First-principles data

At the r²SCAN level, Bi substituting for Te in CdZnTe2 [P-4m2] (25% Bi) (remark: doubtful) shows a total magnetization of the cell of 0.125 μB and a maximum site-projected spin moment of 0.056 μB.

At the EAM (force field) level, the ruthenium (001) surface [Fm-3m, No. 225] (film thickness 9.4 Å) shows a surface energy γ of 2.87 J/m².

At the r²SCAN level, arsenic-site antimony (Sb_As) in CeMg2Si2-type Pd2BaAs2 (Sb doping level: 12.5%) shows an electronic DOS in a window of about ±0.4 eV centered on the Fermi energy of 0.490 states/eV per atom.

At the PET-OMAD-S (machine-learned potential) level, the GeSi2C2Sn (010) surface [Cm, No. 8] (film thickness 6.9 Å) shows a surface energy γ of 1.38 J/m².

At the PBE+D3 level, SnGeS4 [P2/m, No. 10] (remark: doubtful: it includes the strain energy of another functional's geometry) shows a formation energy per atom of -0.38 eV per atom.

According to PBE, MgAu2Al [P63/mmc] has a lattice constant a of 4.412 Å and a c-axis length of 8.714 Å.

According to GFN1-xTB (tight binding), a neutral B vacancy (site 1 of 5) in GaB5N5P [P3m1] (48-atom cell) (remark: doubtful: it relaxed to a cell whose proportions differ from the given one's by over 8%) has an electronic DOS in a window of about ±0.4 eV centered on the Fermi energy of 0.326 states/eV per atom.

According to PBEsol+D3(BJ), silicon-site gallium (Ga_Si) (site 2 of 2) in SnMg4Si3N8 [C2, No. 5] (1 out of 6) has a total magnetization of the cell of 0.990 μB and a maximum site-projected spin moment of 0.124 μB.